BiSbTe4Tl2 (P2/m, monoclinic); hybrid DFT (HSE06); calculated smallest direct gap 0.46 eV